r2SCAN run on V6PtAu (Pm-3) finished: elastic shear modulus = 100 GPa, tensile modulus = 253 GPa